Calculated properties

The reaction C7H8N* + H* → toluidine at a full inhibitor layer of p-toluidine (bound by toluidine + OH* → C7H8N* + H2O; 4.2 per nm²) on OH-terminated amorphous HfO₂ (6.7 OH nm⁻²) (1.19 nm² supercell) was studied in rev-vdW-DF2//r2SCAN+rVV10 (remark: r2SCAN+rVV10 missed its lab check on layers' densities and losses; one patch of a glass that a learned potential made), where its activation energy (E_act) equals 0.60 eV, its reaction energy to the adsorbed products equals 0.27 eV, its ΔE_rxn to the separated products equals 1.27 eV and its byproduct desorption energy, E_des equals 1.00 eV.
Within transition-state theory on r2SCAN+rVV10, the reaction C4H11O3Si* + H2 → Si(nBu)(OH)3 + H* at a full inhibitor layer of butyltrihydroxysilane (bound by Si(nBu)(OH)3 → SiC4H11O3* + H*; 2.8 per nm²) on methylated amorphous SiO₂ with 2.8 × 10¹⁴ Si-CH₃/cm² and 1.4 × 10¹⁴ OH/cm² (SiOCH model) (supercell area 1.45 nm², p_gas = 10 Pa) (remark: this method missed its lab check on layers' densities and losses; one patch of a glass that a learned potential made; the slab may have a lower form) is found to have a lg(r_net / s⁻¹) per site, competing pathways excluded, T = 150 °C of -27.8, a lg(r_net / s⁻¹) per site, competing pathways excluded, T = 250 °C of -22.0, a lg(r_net / s⁻¹) per site, competing pathways excluded, T = 350 °C of -18.0 and a lg(r_net / s⁻¹) per site, competing pathways excluded, T = 450 °C of -15.2.
Tetrakis(dimethylamido)hafnium adsorbed on a full inhibitor layer of diethyl disulfide (bound by Et2S2 → 2 C2H5S*; 2.5 per nm²), less one molecule per cell, on bare Ru(0001) (1.57 nm² cell, gas at 10 Pa) was studied in transition-state theory on rev-vdW-DF2//r2SCAN+rVV10 (remark: not checked against measurements; with estimated vibrations), where its log10 of the equilibrium fractional coverage by the intact molecule at 250 °C, ignoring reactions equals -10.4.
Within rev-vdW-DF2//r2SCAN+rVV10, the reaction Mo(CO)6 → Mo(CO)5* + CO* at a full inhibitor layer of thiophene (bound by thiophene → C4H3S* + ½ H2; 3.9 per nm²), less one molecule per cell, on bare (100) face of TiN (1.78 nm² supercell) (remark: not checked against measurements; other bonds change too; the inhibitors move aside, over an unknown barrier) is found to have a reaction energy with the products still adsorbed, referenced to the separated reactants of -0.63 eV.
Within rev-vdW-DF2//r2SCAN+rVV10, (cyclopentadienyl)tris(dimethylamido)zirconium adsorbed on a full inhibitor layer of (dimethylamino)trimethylsilane (bound by SiMe3(NMe2) → SiC5H14N* + ½ H2; 2.0 per nm²), less one molecule per cell, on bare W(110) slab (1.48 nm² supercell) (remark: not checked against measurements) is found to have an energy of molecular adsorption, with negative values meaning bound of -1.78 eV.